| compound | system | method | remark | result |
|---|---|---|---|---|
| adlayer of acac on Al/Cu-terminated θ-CuAl2(101) | 1.41 nm² cell, acac: acetylacetonate | r2SCAN+rVV10//rev-vdW-DF2 | not checked against measurements; the surface itself rearranges | mean formation energy per adsorbate at 4.3 per nm², referenced to CH4(g), H2O(g) and H2(g) 4.70 eV |
| Cp/Al-terminated Ni2Al3(10-11) | cell cross-section 1.93 nm^2 | optB88-vdW//rev-vdW-DF2 | not checked against measurements | average formation energy per adsorbed species at 3.6 per square nanometre, relative to CH4 and H2 in the gas phase 4.87 eV; average formation energy per adsorbed species at 4.1 per square nanometre, relative to CH4 and H2 in the gas phase 5.07 eV; average formation energy per adsorbed species at 5.2 per square nanometre, relative to CH4 and H2 in the gas phase 5.47 eV |
| adlayer of OH on Al-terminated D023-ZrAl3(110) | cell cross-section 1.47 nm^2 | RPBE//rev-vdW-DF2 | not checked against measurements; lies above a mixture of thinner and denser layers in rev-vdW-DF2 | average formation energy per adsorbed species at 4.1 per square nanometre, relative to H2O and H2 in the gas phase -1.13 eV |
| η2-CuAl(001) (Al/Cu-terminated, axes b < c < a) with an adlayer of F atoms | cell cross-section 1.23 nm^2 | optB88-vdW//rev-vdW-DF2 | not checked against measurements | ΔEf per adsorbate at 0.8 nm^-2 vs. F2(g), mean -4.74 eV; ΔEf per adsorbate at 2.4 nm^-2 vs. F2(g), mean -4.67 eV; ΔEf per adsorbate at 4.1 nm^-2 vs. F2(g), mean -4.59 eV |
| Al(CH3)-covered Rh(100) | cell cross-section 1.16 nm^2 | RPBE//rev-vdW-DF2 | not checked against measurements; at best metastable in rev-vdW-DF2; a forced packing, past saturation | adlayer formation energy per adsorbate at 11.2/nm², with bulk Al, gaseous CH4 and gaseous H2 as reference states -0.39 eV; adlayer formation energy per adsorbate at 12.0/nm², with bulk Al, gaseous CH4 and gaseous H2 as reference states -0.04 eV |
| atomic N adlayer on Si/Ti-terminated Ti5Si3(0001) | cell cross-section 1.44 nm^2 | optB88-vdW//rev-vdW-DF2 | not checked against measurements; the program warned about an electronic state | ΔEf per adsorbate at 0.7 nm^-2 vs. N2(g), mean -4.34 eV |
| adlayer of MoCp on Si-terminated Mo5Si3(110) | cell cross-section 1.68 nm^2 | optB88-vdW//rev-vdW-DF2 | not checked against measurements | adlayer formation energy per adsorbate at 0.6/nm², with bulk Mo, gaseous CH4 and gaseous H2 as reference states 4.18 eV; adlayer formation energy per adsorbate at 1.2/nm², with bulk Mo, gaseous CH4 and gaseous H2 as reference states 4.17 eV; adlayer formation energy per adsorbate at 1.8/nm², with bulk Mo, gaseous CH4 and gaseous H2 as reference states 4.23 eV; adlayer formation energy per adsorbate at 2.4/nm², with bulk Mo, gaseous CH4 and gaseous H2 as reference states 4.24 eV; adlayer formation energy per adsorbate at 3.0/nm², with bulk Mo, gaseous CH4 and gaseous H2 as reference states 4.39 eV; adlayer formation energy per adsorbate at 3.6/nm², with bulk Mo, gaseous CH4 and gaseous H2 as reference states 4.73 eV |
| an adlayer of Me-amd on Al-terminated NiAl(100) | 1.0 nm² cell, Me-amd: N,N'-dimethylacetamidinate | r2SCAN+rVV10//rev-vdW-DF2 | not checked against measurements | mean formation energy per adsorbate at 1.0 per nm², referenced to CH4(g), NH3(g) and H2(g) 2.01 eV; mean formation energy per adsorbate at 2.0 per nm², referenced to CH4(g), NH3(g) and H2(g) 2.09 eV; mean formation energy per adsorbate at 3.0 per nm², referenced to CH4(g), NH3(g) and H2(g) 2.30 eV; mean formation energy per adsorbate at 4.0 per nm², referenced to CH4(g), NH3(g) and H2(g) 2.85 eV |
| atomic B adlayer on Ir(100) | cell cross-section 1.19 nm^2 | rev-vdW-DF2 | the surface itself rearranges; lies above a mixture of thinner and denser layers in rev-vdW-DF2 | average formation energy per adsorbed species at 13.4 per square nanometre, relative to BH3 and H2 in the gas phase -1.83 eV |